Simulation summary

Hf1 Li2 O6 Te1 in No. 146
functional: the study of doping limits (r2SCAN, against HSE06's band edges)
n-type doping limit (E_CBM − E_F): 1.57 eV

Cs3 O4 Ta1 in No. 62
functional: r²SCAN
magnetic moment per atom: 0.00 μB per atom

Hf3 N4 Na1 in No. 12
functional: r²SCAN
ρ: 10.84 g/cm³
formation energy ΔE_cp relative to the most competing phases: 9 meV atom⁻¹
E_coh: 6.63 eV/atom
total DOS at the Fermi energy: 0.17 per eV per atom

Ni3InGa2 in P6/mmm, (0001) surface
functional: RPBE
hydrogen adsorption energy calculated with the RPBE functional: -0.537 eV
adsorption energy of CO calculated with the RPBE functional: -1.42 eV
RPBE adsorption energy difference ΔE_H − ΔE_CO: 0.88 eV